First-principles data

tetragonal Au2Ag5 (space group I4/mmm, No. 139) (-2% biaxial strain in the (100) plane) was studied in HSE06, where its computed band gap equals 0.00 eV. Within HSE06, monoclinic Al3In2N5 (space group C2/m, No. 12) (+2% biaxial strain in the (001) plane) is found to have a computed smallest direct gap of 3.295 eV. rhombohedral CoGaF6 (space group R-3, No. 148) was studied in TM, where its computed band gap equals 0.00 eV. monoclinic Hf5Al15La3O37 (space group Cc, No. 9) was studied in LDA (remark: doubtful: it includes the strain energy of another functional's geometry), where its formation energy equals -3.50 eV/atom. Within WC, trigonal ZnCd2S2Se (space group P3m1, No. 156) is found to have an electron effective mass of 0.09 m_e. rhombohedral WTi3C2N2 (space group R-3m, No. 166) was studied in GFN1-xTB (tight binding), where its volume equals 9.3 Å³/atom. Within PBEsol, monoclinic SnNiCu2O4 (space group P2/m, No. 10) (spins parallel) is found to have a computed band gap of 0.15 eV. tetragonal Mn3P (space group I-4, No. 82) (+0.8% uniaxial strain along [001]) was studied in HSE06, where its density of states within about 0.4 eV of the Fermi level equals 0.343 states/eV per atom, its spin polarisation near the Fermi level equals -7.27 % and its largest spin moment on one atom equals 3.285 μB.